iron cobalt germanide Fe2Co3Ge (space group No. 164) by hybrid DFT (HSE06) => transverse speed of sound in a polycrystal 3.568 km/s, elastic Debye temperature 519.3 K